formula, case, theory, remark, result
the reaction CCCC* → 2 C2* on Al-terminated θ-CuAl2(001), -, rev-vdW-DF2, the surface itself rearranges, carbon–carbon distance in the transition structure (bond being broken) 2.17 Å; magnitude of the TS imaginary frequency with the slab atoms held fixed 245 1/cm; net Bader charge on the adsorbate in the activated complex -4.00 e; ΔE_ZPE‡ for the forward reaction -0.06 eV
gas-phase reaction Zr(hmds)(OMe)3 → Zr(OMe)3 + hmds, hmds: bis(trimethylsilyl)amido, a collision-limit estimate on PBE0-D3(BJ), not checked against measurements, "log10 k_∞ (s⁻¹), upper bound, 200 °C -26.5; log10 k_∞ (s⁻¹), upper bound, 300 °C -18.1; log10 k_∞ (s⁻¹), upper bound, 400 °C -12.2"
the reactant complex of the gas-phase reaction Hf(CH3)2Cp2 + Si(OH)(CH3)(OSiH3)2 → Hf(OSi(CH3)(OSiH3)2)(CH3)2Cp + CpH, singlet; second reactant: a molecular model of a silanol beside a methyl; surface modeled: a low-k organosilicate, PW6B95-D3(BJ)//ωB97X-D3(BJ), not checked against measurements, enthalpy relative to the separated reactants at 298 K -30.7 kJ mol⁻¹
polar orthorhombic Hf0.5Zr0.5O2 (space group 29) with cation-site Al at 6.25% and compensating O vacancies on 1.56% of the O sublattice, "coherently strained (111) film, -2% biaxial, disorder represented by one Hf15Zr15Al2O63 quasirandom cell, single ferroelectric domain, 1-axis long, 3-axis parallel to the fluorite-referenced polarization", r2SCAN+rVV10, not checked against measurements; the polar phase is strongly distorted, elastic stiffness C11 324 GPa; elastic stiffness C22 415 GPa; elastic stiffness C33 426 GPa; elastic stiffness C23 144 GPa; elastic stiffness C13 123 GPa; elastic stiffness C12 145 GPa
bare monoclinic HfO2(-111), "C atom (bonded to 2 H, O and C) of intact adsorbed EtOH, coverage 0.76 per nm²", HSE06 ΔSCF on r2SCAN+rVV10 geometries, "its lab check passed, but had no case like this", "C 1s core ionization energy (relative to the vacuum level of the surface with no adsorbate, calibrated using one experimental peak) 291.95 eV"
"bare Si0.5Ge0.5(100), with buckled dimers (p(2×2))", "etch step Cl2(g) → Cl (on 1 Ge) + Cl (on 1 Si) (Cl2 breaking its Cl-Cl bond), 1.22 nm² cell", RPBE//r2SCAN+rVV10, not checked against measurements; one random arrangement of the alloy, E_rxn (product minus isolated reactants) -3.86 eV
the reaction chain-C6* → 2 CCC* on Al-terminated γ-TiAl(110), chain-C6: a chain of bare carbon atoms, harmonic transition-state theory on optB88-vdW//rev-vdW-DF2, the same calculation in rev-vdW-DF2 missed its lab check on barriers, "200 °C forward rate constant, log10(k/s⁻¹) -0.5; 300 °C forward rate constant, log10(k/s⁻¹) 2.0; 400 °C forward rate constant, log10(k/s⁻¹) 3.8; log10 k_b (s⁻¹ per site, unit coverages) at 300 °C -2.8"
gaseous Sn(NCO)4, name: tetrakis(isocyanato)tin, ωB97M-V//ωB97X-D3(BJ), -, root-mean-square (RMS) radius of the orbital occupied by the extra electron in the geometry-optimized anion 2.2 Å